Simulation summary

When Li2TlAsI6 (R-3) (-1% uniaxial strain along [0001]) is calculated with DD-r2SCANH, the computed electronic band gap is 2.9 eV.

We ran HSE06 hybrid DFT on InGa2B2As5 (R3m) (at 3 GPa) and found that its computed electronic band gap is 0.3 eV.

We ran HSE06 hybrid DFT on GaBNP (Pmc21) and found that its computed electronic band gap is 1.4 eV.

When IrAl2 (P-62m, no. 189) is calculated with HSE06 hybrid DFT, the computed electronic band gap is 0.0 eV.

We ran HSE06 hybrid DFT on Rb2CaMgF6 (Fm-3m) and found that its computed electronic band gap is 9.1 eV.

We ran TASK on YTaO4 (yttrium tantalate) (I4_1/amd, no. 141) (cell parameters taken from YVO4) and found that its computed electronic band gap is 6.1 eV. In experiments on unstrained YTaO4 (phase not stated), the optical gap is 5.2 eV (luminescence excitation spectrum).

We ran DFT-LDA on Ag2CuSn (P4/mmm, no. 123) (cell parameters taken from Pd2CuSn) and found that its computed electronic band gap is 0.0 eV.

When SrMg3Ag2 (P6/mmm, no. 191) is calculated with r2SCAN meta-GGA, the computed electronic band gap is 0.0 eV.

When Ga5AlSb6 (P31m, no. 157) is calculated with r2SCAN-L, the computed electronic band gap is 0.4 eV.

When Ge2N2O (Cmc2_1, no. 36) (uniaxial [010] strain of +2%, laterally clamped) is calculated with HISS, the computed electronic band gap is 5.3 eV.

When SrPtPb3 (I4mm, no. 107) (P = 5 GPa) is calculated with DFT (PBEsol), the computed electronic band gap is 0.0 eV.

When Cs2Sr2PBi (P4mm) (+3% biaxial strain in the (100) plane, other dimensions held) is calculated with mBEEF, the computed electronic band gap is 1.3 eV.

When Fe6Al3VSi2 (Cmmm) (+1.6% uniaxial strain along [001]) is calculated with HSE06 hybrid DFT, the computed electronic band gap is 0.0 eV.

We ran DFT-LDA on BeCdGeO4 (I-4, no. 82) and found that its computed electronic band gap is 2.5 eV.

When Hg4S3Se (Pmn2_1, no. 31) is calculated with M06-2X, the computed electronic band gap is 2.8 eV.

When B19 AuCd (Pmma, no. 51) is calculated with HSE06 hybrid DFT, the computed electronic band gap is 0.0 eV.

We ran HSE06 hybrid DFT on Al4P3N (P-43m, no. 215) and found that its computed electronic band gap is 1.3 eV.

We ran DFT (PBEsol) on AlIn3NP3 (Cm, no. 8) (applied [100]–[010] shear of +2.4%) and found that its computed electronic band gap is 0.0 eV.

We ran TPSS on SrGeF6 (Fm-3m) and found that its computed electronic band gap is 6.7 eV.

When CdHgZn2Se4 (Cm, no. 8) (uniaxial [100] strain of +2%, laterally clamped) is calculated with r2SCAN meta-GGA, the computed electronic band gap is 0.7 eV.

We ran RS-DDH on RbHS (P21/m) (-1.5% biaxial strain in the (010) plane) and found that its computed electronic band gap is 5.9 eV.

We ran optB88-vdW on CdHg2ZnS4 (I-42m) and found that its computed electronic band gap is 0.4 eV.

We ran HSE06 hybrid DFT on HfNbP2 (R3m, no. 160) and found that its computed electronic band gap is 0.0 eV.

We ran HSE06 hybrid DFT on Ca3STe2 (P-3m1) and found that its computed electronic band gap is 2.2 eV.